{"compound": "Zn2AsBr", "space_group": "R3m", "system": "uniaxial [11-20] strain of +0.75%", "method": "DFT-LDA", "remark": "without LO-TO splitting", "highest optical phonon frequency at Γ [cm⁻¹]": 275}